First-principles data

compound	system	theory	remark	oxygen K-edge absorption threshold shift ΔE relative to the same atom in the absence of the defect [eV]	centre-of-gravity shift of the O K-edge absorption spectrum with respect to the same atom in the defect-free cell [eV]
amorphous form of InGaZnO4	O atom (neighbours Ga at 1.91 Å (which has 4 O), Ga at 1.96 Å (5 O), Ga at 1.97 Å (3 O), In at 2.47 Å (6 O); 3.25 Å from the defect) at an O vacancy (charge 0; the missing O was bonded to 1 Ga and 3 Zn; nearest metals Ga at 1.5 Å, Zn at 1.5 Å, Zn at 2.6 Å, Zn at 2.7 Å and Ga at 3.6 Å)	r2SCAN with a full core hole	such values missed their lab check; a learned potential made the glass	-0.12	-0.06